Density: theory against experiment

simonite TlHgAs3S6
- calculated, r2SCAN+rVV10: 4.99 g/cm³
- calculated, r2SCAN: 4.71 g/cm³
- experiment: 5.036 g/cm³ (simonite, single crystal, calculated from cell, X-ray cell)

InSe (R3m)
- calculated, HSE06+D3: 5.72 g/cm³
- calculated, PBE+D3(BJ): 5.543 g/cm³
- experiment: 5.59 g/cm³ (rhombohedral)
- experiment: 5.53 g/cm³ (rhombohedral)

LuN (Fm-3m)
- calculated, PBE: 11.7 g/cm³
- calculated, r2SCAN: 11.81 g/cm³
- calculated, HSE06: 11.66 g/cm³
- experiment: 11.6 g/cm³
- experiment: 11.52 g/cm³ (X-ray density)

CaCl2·4H2O (P-1)
- calculated, r2SCAN+rVV10: 1.96 g/cm³
- experiment: 1.83 g/cm³ (298 K)

black P (Cmce)
- calculated, r2SCAN+D3(BJ): 2.647 g/cm³
- calculated, r2SCAN+rVV10: 2.61 g/cm³
- experiment: 2.7 g/cm³ (black phosphorus, approximate)
- experiment: 2.69 g/cm³ (A17, 293 K)
- experiment: 2.708 g/cm³ (black, 293 K)
- experiment: 2.67 g/cm³ (black, 293 K)

Pu2Ni17 (P63/mmc)
- calculated, r2SCAN: 10.57 g/cm³
- experiment: 10.3 g/cm³ (Th2Ni17 type, X-ray)

palladinite (PdO)
- calculated, HSE06: 8.21 g/cm³
- calculated, r2SCAN: 8.13 g/cm³
- calculated, PBEsol: 8.271 g/cm³
- experiment: 8.31 g/cm³
- experiment: 8.3 g/cm³
- experiment: 8.22 g/cm³ (tetragonal)

breithauptite (NiSb) (P63/mmc)
- calculated, PBE: 8.498 g/cm³
- calculated, PBEsol: 8.9 g/cm³
- calculated, r2SCAN: 8.75 g/cm³
- experiment: 8.639 g/cm³ (breithauptite, niccolite type, 298 K, X-ray diffraction)
- experiment: 8.23 g/cm³ (hexagonal)
- experiment: 8.74 g/cm³ (breithauptite, X-ray density)
- experiment: 8.75 g/cm³ (300 K)

rhombohedral AlF3
- calculated, PBE: 3 g/cm³
- calculated, r2SCAN: 3.25 g/cm³
- calculated, PBEsol: 3.155 g/cm³
- experiment: 3.1 g/cm³ (trigonal)

1T-TaS2 (P-3m1)
- calculated, r2SCAN: 6.64 g/cm³
- calculated, optB86b-vdW: 7.07 g/cm³
- calculated, r2SCAN+rVV10: 6.97 g/cm³
- experiment: 7.16 g/cm³ (1s, x-ray)
- experiment: 7.1 g/cm³ (1s, pycnometry)

Ca3BCNCl2 (Pnma)
- calculated, r2SCAN: 2.54 g/cm³
- experiment: 2.53 g/cm³ (orthorhombic, X-ray density)

TmAgTe2 (P3m1)
- calculated, r2SCAN+rVV10: 7.19 g/cm³
- calculated, r2SCAN: 7.08 g/cm³
- experiment: 7.93 g/cm³ (trigonal, CuScS2 type, X-ray)